First-principles data

[r²SCAN+rVV10] SrCu in P6_3/mmc: area-normalized exfoliation energy = 46.8 meV/Å^2, energy per atom required to isolate a layer from the bulk = 185 meV/atom, monolayer DOS at E_F = 0.65 per eV per atom, monolayer work function = 3.00 eV, geometric thickness of one layer (without vdW radii) = 3.92 Å
[r²SCAN+rVV10 with HSE06 band edges] monoclinic GaTe in C2/m, O on Te's site, site 4i at 0.34 0 0.32, in the growth that favours it most: formation energy for E_F in the middle of the band gap = 1.29 eV
[r²SCAN+rVV10] C18H8O6Re2 in P2_1/c: ΔE_hull = 321 meV/atom, energy of cohesion = 5.81 eV atom⁻¹, density ρ = 2.76 g/cm^3, formation energy E_f calculated with spin–orbit coupling (SOC) = -0.202 eV atom⁻¹
[r²SCAN+rVV10 with HSE06 band edges] LaSb3Te6 in P2_1/m, Zr atom occupying a La lattice site, under the most favorable growth conditions for the defect: formation energy for E_F in the middle of the band gap = 0.68 eV
[r2SCAN] Zr3P in P42/n, (001) surface, ending in P (out of ZrP) over Zr (out of ZrP), Zr, Zr, Zr, Zr and ZrP: perpendicular relaxation of the outermost phosphorus atoms away from the slab's central plane = -0.17 Å
[r²SCAN with HSE06 band edges] Ca2ZnN2 in I4/mmm, Li atom occupying a Zn lattice site: (0/-) level relative to the valence band maximum = 0.07 eV, (0/-) level's depth below the conduction band minimum = 1.57 eV
[HSE06] SrAlNbO5 in C2/c, (10-2) slab, terminated by 2 O, with SrAlNbO beneath, from the bulk band edges: electron affinity χ = 3.00 eV
[r²SCAN with HSE06 band edges] BeSiAsP in Cc, O atom occupying a P lattice site: number of unpaired electrons in the +1 charge state = 0.00, number of unpaired electrons in the 0 charge state = 1, number of unpaired electrons in the -1 charge state = 0.00
[r2SCAN] Zn4B6O12Se in I-43m, (110) slab, terminated by half a layer of B, with 2 O beneath, from the bulk band edges: electron affinity χ = 2.67 eV
[r2SCAN] ZnMnScS4 in Imma, (001) slab, terminated by 2 S, with 2 Sc beneath: E_vac − E_F = 5.65 eV
[r2SCAN] TaMnIrPt in Pmmm, (111) slab, TaMnIrPt-terminated, with TaMnIrPt beneath: atom-projected moment m of the Mn atoms closest to the surface = 4.03 μ_B, atom-projected moment m of the Ta atoms closest to the surface = 0.26 μ_B
[r²SCAN+rVV10] Cu2MgGeTe4 in I-42m, (001) surface, ending in half a plane of Cu over 2 Te, from the bulk band edges: ionization potential (IP) = 4.73 eV
[r²SCAN+rVV10] Bi3SbTe6 in R-3m, small electron polaron (remark: no self-trapped carrier was found): self-trapping energy = 0.00 eV
[r2SCAN] Nb3Al2C in P4_132, Co at infinite dilution (remark: it replaces Al; with a chemical potential of -0.69 eV for the replaced atom): solution energy relative to the elemental solute = 0.06 eV
[HSE06] Y6IrO12 in R-3, (0001) slab, terminated by 3 O, with 3 O and 3 Y beneath, from the bulk band edges: ionization potential (IP) = 7.00 eV
[r²SCAN with HSE06 band edges] Cu2CdSiTeSe3 in Cm, N on Te's site, in the growth that favours it most: formation energy at the VBM for charge state 0 = 3.48 eV, formation energy at the VBM for charge state -1 = 3.54 eV
[HSE06] bismuth orthoniobate (BiNbO4) in P-1, (010) slab, terminated by 2 O, with Bi beneath, from the bulk band edges: electron affinity χ = 2.51 eV
[r2SCAN] CoPd in Cmcm, (010) surface, ending in Pd over Co: perpendicular relaxation of the outermost palladium atoms away from the slab's central plane = -0.08 Å
[r²SCAN+rVV10] BaAg2Te2 in Pnma, (210) slab, Te-terminated, with Te and Ba beneath: γ_surf = 0.57 J/m2
[r²SCAN with HSE06 band edges] Ca2VO4Cl in Pbcm, Mo atom occupying a vanadium lattice site: number of unpaired electrons in the +1 charge state = 0.00, number of unpaired electrons in the 0 charge state = 1, number of unpaired electrons in the -1 charge state = 0.00
[r2SCAN] BN in F-43m, B vacancy (remark: v_B(-3) may not be converged): (2-/3-) level relative to the valence band maximum = 3.01 eV
[r2SCAN] Ni4Ir3 in I4/mmm, (103) slab, terminated by half a layer of Ir, with Ir and Ni beneath: half the trace of the surface stress tensor (tensile positive) = 2.2 N/m
[HSE06] Na2Pd3O4 in Immm, (001) surface, ending in Na over 2 O, from the bulk band edges (remark: The ionisation energy lies outside the usual range, so it may be wrong): electron affinity χ = 0.32 eV
[HSE06] Cu2MgSiSe4 in Pmn2_1, P atom occupying a Si lattice site: spectral width of the emission at T = 300 K (h⁺ capture, initial q = 0) = 0.33 eV
[r2SCAN] Sc2MnRh5B2 in P4/mbm, (110) slab, terminated by 2 Mn, with ScRh2 beneath: E_vac − E_F = 3.61 eV
[HSE06] polar orthorhombic zirconium oxide, (010) slab, O-terminated, with Zr, O and O beneath, from the bulk band edges: ionization potential (IP) = 8.41 eV
[r²SCAN with HSE06 band edges] Li4InAsO6 in C2, F atom occupying an O lattice site, Wyckoff position 4c at (0.22, 0.01, 0.73), growth conditions giving the defect its lowest formation energy: formation energy at the VBM for charge state +1 = -2.06 eV, formation energy at the VBM for charge state 0 = 1.71 eV, formation energy at the VBM for charge state -1 = 5.10 eV
[HSE06] Ge5Te4Se in C2/m, (101) surface, ending in Ge5Te4Se over Ge5Te4Se, from the bulk band edges: ionization potential (IP) = 4.16 eV
[r2SCAN] beta-distrontium silicate, (001) slab, Sr-terminated, with O beneath: half the trace of the surface stress tensor (tensile positive) = 0.6 N/m
[r²SCAN with HSE06 band edges] gallia (Ga2O3) in Pbcn, Mg atom occupying a Ga lattice site (remark: further charges may be stable): luminescence band width at 300 K for capture of an electron by the defect with charge 0 = 0.72 eV
[r²SCAN+rVV10 with HSE06 band edges] CdZnTe2 in P3m1: Fermi-level limit for hole doping measured upward from the top of the valence band = -0.51 eV, n-type doping limit below the CBM = 0.05 eV
[HSE06] monoclinic hafnium dioxide, pair made of a Si atom occupying a Hf lattice site and a Hf monovacancy (remark: Si_Hf–v_Hf(-4) may not be converged; Si_Hf–v_Hf can rearrange into a lower defect; shallow levels aren't counted): lowest charge at which the defect is stable = -4 e